First-principles data

Calculations on Al(N(CH3)2)2Cl adsorbed on Al/Co-terminated CoAl(110) with rev-vdW-DF2 yield a shortest Al–Co bond length between adsorbate and surface of 2.37 angstrom, a minimum Al-Al bond length between adsorbate and surface of 2.87 angstrom, a shortest N–Al bond length between adsorbate and surface of 2.06 angstrom, an Al–N bond length in the adsorbate of 1.98 angstrom, a C–N bond length in the adsorbate of 1.48 angstrom and an Al–Cl bond length in the adsorbate of 2.18 angstrom. Calculations on the reaction C2H3O2* + H2O → AcOH + OH* at a full inhibitor layer of acetic acid (bound by AcOH + OH* → C2H3O2* + H2O; 5.6 per nm²) on Cu2O(100) with 5.6 bridging OH per nm² (a model of copper's native oxide) (1.43 nm² cell, gas at 10 Pa) with transition-state theory on optB88-vdW//r²SCAN+rVV10 (remark: r2SCAN+rVV10 missed its lab check on layers' densities and losses; the reference surface relaxed to a lower form) yield an Arrhenius activation energy of the gaseous product's desorption step, 250 °C of 0.76 eV and a log10 of the rate coefficient for desorption of the gaseous product in s⁻¹ at 250 °C of 10.5. Calculations on an In atom (bonded to 6 O at 2.11 to 2.49 Å) in amorphous multicomponent oxide with In, Ga and Zn cations in a mole ratio of 3:1:2 (pristine structure from quench run 4) with LAK on r²SCAN geometries (remark: such values missed their lab check, which had only other elements; a learned potential made the glass) yield a C_Q(¹¹⁵In) of -185 MHz. With HSE06 on r²SCAN geometries, we obtain for an O atom (bonded to 2 Ga and 1 Zn; 3.11 Å from the defect) at interstitial H (charge -1; as H on metal; nearest metals Zn at 1.6 Å, Zn at 1.7 Å, Zn at 2.9 Å, Ga at 3.0 Å and Zn at 3.2 Å) in amorphous Ga-Zn mixed oxide with a molar Ga-to-Zn ratio of 1:2 (remark: such values missed their lab check; a learned potential made the glass; usually not the lowest form at this charge; the sign means little, as η is near 1) a ¹⁷O quadrupolar coupling constant C_Q of 5.39 MHz. Calculations on aqueous Si-Ge scission with F⁻ as the etching species (SiH(OH)2-GeH3 cluster for SiGe) (1 M etchant, 3 more waters treated explicitly, associative channel) with r²SCAN-D4/SMD//B3LYP-D4 (remark: this method missed its lab check; the change with temperature is unreliable; ωB97M-V's barriers for Ge and SiGe are far above those from measured etch rates) yield a base-10 logarithm of the per-bond Eyring rate in s⁻¹ at 80 °C and an etchant concentration of 1 mol L⁻¹ of 5.8. With B2GP-PLYP-D3(BJ)//ωB97X-D3(BJ), we obtain for the gas-phase ion-pair formation e⁻ + GaCpCl2 → GaCl2⁻ + Cp⁺ + e⁻ (remark: not checked against measurements) a 0 K thermochemical threshold energy of 7.90 eV. Calculations on an O atom (bonded to 3 In and 1 Ga; 2.58 Å from the defect) (the higher in shift of 2 such) at an O vacancy holding one H (charge +1; as H on metal; the missing O was bonded to 2 In and 2 Ga; nearest metals Ga at 2.1 Å, In at 2.2 Å, In at 2.2 Å, Ga at 2.4 Å and In at 3.5 Å) in amorphous In-Ga-Zn oxide (In:Ga:Zn = 3:2:1) with r²SCAN (remark: not checked against measurements; a learned potential made the glass; without the cell's charged background, about 0.2 eV higher per unit of positive charge; with the core hole its sign may differ) yield an O 1s BE shift (initial state only) vs. mean O BE of the defect-free film of 0.48 eV and an initial-state O 1s core-level shift (CLS) from the same atom's binding energy in the pristine structure of 0.45 eV. Calculations on FeB-type TiSi (Pnma) with TASK (remark: not checked against measurements) yield a combined area of the spin-up and spin-down Fermi surfaces of 9.61 Å⁻², a v_F (Fermi-surface average) of 4.15 ×10⁵ m/s and a density of states at the Fermi level of 0.220 states/(eV atom). With r²SCAN, we obtain for Mg and Si co-doped wurtzite GaN (12.5% and 12.5% of cation sites, respectively) (stress-free, Ga36Mg6Si6N48 SQS supercell, one configuration) (remark: not checked against measurements) a clamped static relative permittivity perpendicular to the c axis of 9.66 and a low-frequency dielectric constant for E ∥ c, clamped cell of 10.64. Calculations on vacancy-compensated Sc-doped Hf0.5Zr0.5O2 (monoclinic, P21/c) with 6.25% Sc on cation sites and 1.56% vacancies on O sites (in-plane lattice fixed to the polar phase's (001) plane at +2% biaxial strain, most stable orientation of this phase, one Hf15Zr15Sc2O63 special quasirandom structure) with r²SCAN+rVV10 (remark: not checked against measurements) yield an average low-frequency dielectric constant at constant strain of 18.1, an out-of-plane static dielectric constant at constant strain, long and twofold axes lying in the film plane of 20.3, a tr(ε_∞)/3 of 4.67, a lowest principal static dielectric constant at constant strain of 15.5, an intermediate principal value of the clamped static dielectric tensor of 18.6 and an ε_max^S (static, largest principal value) of 20.3. Calculations on a freestanding (001)-oriented film of θ-phase Al2O3 (C2/m, 6 cation layers thick) (indexing cell 11.8 × 2.9 × 5.6 Å, surface cell 2×1, HCl coverage per face: 2 per 34 Å²) with r²SCAN+rVV10 (remark: not checked against measurements) yield an in-plane surface stress τ in the direction of the 5.81 Å cell vector (positive in tension) of -5.44 N/m, a diagonal component of the surface stress tensor perpendicular to the 5.81 Å lattice vector (tension taken as positive) of -1.04 N/m and an unsigned shear surface stress along the cell's 5.81 Å side of 0.01 N/m. With ωB97M-V//ωB97X-D3(BJ), we obtain for the dissociation of SiH(SiH3)2 into Si(SiH3)2 and H in the gas phase (remark: not checked against measurements) a ΔE_diss(0 K) of 2.95 eV. With BEEF-vdW on rev-vdW-DF2 geometries, we obtain for an ordered monolayer of the carboxylic acid C13H26O2 (R-COOH → RCOO* + ½ H2, R = dodecyl) on bare Ag(111) (3.97 molecules per nm², 2 per cell) (remark: not checked against measurements) a ΔE_rxn per molecule (vs uncoated surface + gas, negative if favourable) of -0.88 eV and a bare-substrate work function of 4.67 eV. Calculations on the loss of one H atom from adsorbed CH3CHCH2 to the Cu(111) surface, leaving CH3CCH2* and H* with harmonic transition-state theory on optB88-vdW//rev-vdW-DF2 (remark: the same calculation in rev-vdW-DF2 missed its lab check on barriers) yield a log10 k_fwd (s⁻¹) at 200 °C of -0.8, a log10 k_fwd (s⁻¹) at 300 °C of 1.6, a log10 k_fwd (s⁻¹) at 400 °C of 3.3, a base-10 logarithm of the per-site reverse rate constant in s⁻¹ at 300 °C and unit coverages of 8.6 and a base-10 logarithm of the reactive sticking coefficient at 300 °C of -10.9. Calculations on Ru in an interstitial position in rutile GeO2 (P4_2/mnm) (lowest-energy state along the hop path) with HSE (remark: a rival form or path lies close; not checked against measurements) yield a lowest diagonal component of the elastic dipole tensor in its principal axes, for charge state +2 and a Fermi level at the valence band edge (positive if it swells the crystal) of 18.5 eV, a middle principal elastic dipole moment at charge +2, Fermi level at VBM (sign convention: positive expands the crystal) of 19.9 eV and a largest elastic dipole eigenvalue at charge +2, Fermi energy at the valence-band maximum (positive if the lattice expands) of 44.0 eV. With r²SCAN+rVV10, we obtain for wurtzite AlN with Mg on 16.7% of the cation sites and Hf on 16.7% of the cation sites ((0001) film at 0% biaxial strain, one quasi-random Al32Mg8Hf8N48 cell) a density ρ of 4.789 g/cm3, an effective polar optical phonon frequency in the plane normal to c of 610 1/cm and an effective polar phonon frequency parallel to c of 504 1/cm. With transition-state theory on HSE06-D3(BJ)//r²SCAN+rVV10, we obtain for the reaction N-H* + AlHMe2 → N-AlMe2* + H2 (AlHMe2 = hydridodimethylaluminium) on amorphous Si3N4 with 4.3 NH2 and 4.3 NH per nm² (1.16 nm² cell, gas at 10 Pa) (remark: r2SCAN+rVV10 missed its lab check on sticking probabilities; a higher saddle may lie on the way; its edge-sharing tetrahedra may be unusually reactive; one patch of a glass that a learned potential made; the slab has a lower form) an Arrhenius activation energy of the surface reaction starting from the adsorbed state at 250 °C of 0.70 eV, a log k (base 10, k in s⁻¹) for the surface reaction from the adsorbed state at 250 °C of 6.3, a log10 of the rate constant of the reverse reaction in s⁻¹ at 250 °C of 10.9 and a log10 γ (γ = reaction probability per collision) at 250 °C of 0.0. Calculations on the aqueous equilibrium [RuO(O2)(OH)2(H2O)] + H2O2 ⇌ [RuO(HO2)(O2)(OH)(H2O)] + H2O (ligand, in any protonation state: peroxide) with ωB97M-V/C-PCM//B3LYP-D4 with no outer waters (remark: not checked against measurements, and ωB97M-V/SMD's mean absolute error on binding constants is 8.1 log units; a ligand is largely a radical, so the oxidation state is only formal) yield a log K at 25 °C of 4.2. With ωB97M-V/SMD//B3LYP-D4, we obtain for the third transition state in the aqueous cleavage of the Ge-Si bond of Ge(OSiH3)(SiH3)2-SiH3 (a cluster model of SiGe under its native oxide) by F⁻ (3 further explicit waters, etchant at 1 mol/L, associative path; at this point: H transfer) an IAO partial charge of the central Ge of 0.86 e and a leaving Si atom charge (IAO) of -0.07 e. With rev-vdW-DF2 with HSE06 band edges, we obtain for Si in an interstitial position in HfZrO4 (Cmmm) (μ_i = μ_i(pure element) for every species) (remark: a lower state may be missing; an unsure finite-size correction; not checked against measurements) a formation energy with the Fermi level at midgap of -1.10 eV and a most stable charge state with the Fermi level at midgap of 4 e. With r²SCAN on HSE06 geometries, we obtain for a complex of substitutional B and a monovacancy in diamond cubic Si (Fd-3m) (charge -1, spin 1, about C3v symmetry, nucleus: Si with 4 Si at 2.36 to 2.37 Å, 3.97 Å from the atom with the most spin, mean of 3 alike) a site spin magnetisation (Voronoi-cell integration) of 0.026 electrons. Calculations on a Ga atom (neighbours O at 1.82, 1.82, 1.88 and 1.89 Å; nearest metal Ga at 3.05 Å) in amorphous In-Ga oxide (In:Ga = 1:2) (defect-free, quenched sample 1) with r²SCAN (remark: not checked against measurements; a learned potential made the glass) yield a Ga 1s BE shift (initial state only) vs. mean Ga BE of the defect-free film of 0.10 eV. Calculations on Sr4Bi3 (I-43d) (structure optimized with r2SCAN) with LAK (remark: without dispersion, so weakly bound layers or chains may lie too far apart) yield a ballistic-limit conductance per cross-sectional area, current crossing the (001) plane of 0.186 ×10¹⁵ S/m², a ballistic-limit conductance per cross-sectional area, current crossing the (110) plane of 0.180 ×10¹⁵ S/m² and a ballistic-limit conductance per cross-sectional area, current crossing the (111) plane of 0.179 ×10¹⁵ S/m². With RPBE, we obtain for the D022 Al3Nb(112) / 4 atomic planes of hcp Ru(0001) / D022 Al3Nb(112) junction (listed from the bottom up, matched at 3:13:3 surface cells, strained by up to 2.7%, each crystal's close-packed rows turned from the last one's by 19° then 19°, the two leads aligned) (remark: the same calculation in r2SCAN missed its lab check; an idealized interface) an adhesion work at the Ru/top Al3Nb interface of 3.40 J m-2.